Calculated properties

Compound & Symmetry & Case & Theory & Result \\
\hline
monoclinic TiSn$_3$S$_4$Te$_4$ & No. 12 & strained +3.6% in shear between [100] and [010] & DFT-PBEsol & density of states within about 0.4 eV of the Fermi energy 0.402 states/eV per atom; strain-induced change in total energy 2.339 meV atom⁻¹; τ 0.773 GPa \\
Ta3NbO10 & Pmm2 & - & DFT-PBE & mean atomic volume 12.7 Å³ per atom \\
Ge3Si3N8 & P-6 & +3% biaxial strain in the (0001) plane & PBE+D3(BJ) & theoretical band gap 2.51 eV \\
tetragonal YAgOS & No. 119 & P = 4 GPa & DFT-PBE & lattice parameter a 5.162 Å; cell parameter along the c axis 10.51 Å; ρ$_{calc}$ 5.807 g/cc; avg. NN distance r$_{NN}$ 2.464 Å; shortest S–neighbor distance in the first coordination shell 2.581 Å; distance from S to its farthest first-shell neighbor 2.640 Å \\